First-principles data

DFT (PBEsol) gives a neutral F monovacancy in Tl2PdCuF6 (No. 139) (30-atom host supercell) a DOS within ~0.4 eV of E_F of 0.277 states/eV per atom. PET-OMat-S (machine-learned potential) predicts that Pb substituting for Sb in Mn2Pd4SnSb (R-3m) (1 in 4) has a substitution energy E_sub of 0.59 eV. N12 predicts that a neutral Sr vacancy in Sr2RuAlO6 (Fm-3m) (40-atom cell) (remark: not the ground state; doubtful: the moment doesn't fit the electron count, so bands are partly filled on this k-mesh) has a total magnetic moment per cell of 9.275 Bohr magnetons and a largest local spin magnetic moment μ_spin of 1.383 Bohr magnetons. r2SCAN+D3(BJ) gives SnZnS2 (Cm) a calculated minimum direct energy gap of 2.006 eV. HSE06 hybrid DFT gives SrPbSi (No. 62) (remark: doubtful: it includes the strain energy of another functional's geometry) a formation energy per atom of -0.19 eV atom⁻¹. TM predicts that As substituting for S (site 2 of 3) in Pb5SnS3Se3 (No. 156) (x_As = 16.7%) has a calculated highest occupied to lowest unoccupied eigenvalue gap of 0.000 eV. r2SCAN meta-GGA gives CsRbH2Br3Cl (No. 5) an atomic volume of 32.1 A^3/atom. MACE-MPA-0 (machine-learned potential) predicts that BeCdHg2Te4 (No. 82) has a formation energy per atom of -0.29 eV atom⁻¹. DD-RSH-CAM predicts that a neutral Re-on-Se antisite in ordered ReSe0.5Te1.5 (No. 2) (36-atom host supercell) has a calculated largest energy gap near the Fermi level of 0.683 eV, a calculated highest occupied to lowest unoccupied eigenvalue gap of 0.683 eV, a total magnetic moment per cell of 3 Bohr magnetons and a largest local spin magnetic moment μ_spin of 2.490 Bohr magnetons. r2SCAN+rVV10 predicts that P substituting for Se (next to 1 Ta and 2 W) in Ta2NbWSe8 (No. 25) (1 in every 16 substituted) has a DOS within ~0.4 eV of E_F of 0.510 states/eV per atom. DFT (PBEsol) gives Zr2TaC2N (No. 156) a compression modulus of 273 GPa. r2SCAN meta-GGA predicts that a neutral In vacancy (next to 4 In and 8 Ti) in Ti4AgIn3 (I4/mmm) (32-atom cell, from the pure elements) has a formation enthalpy of 2.42 eV.